Calculated properties

- CaMgF4 (#65), +2.4% uniaxial strain along [100]: DFT-PBE (remark: without LO-TO splitting) top zone-centre optical mode 449 cm-1
- PbGeSi2O8 (#5): DFT-PBE (remark: doubtful) harmonic mean of the directional hole effective masses 4.342 mₑ
- MgCdZn4S6 (#160), +1% biaxial strain in the (11-20) plane, other dimensions held: DFT (LDA) CBM effective mass 0.17 mₑ
- NbZr2O6 (#164): DFT (r2SCAN) DOS within ~0.2 eV of EF 0.672 states/eV per atom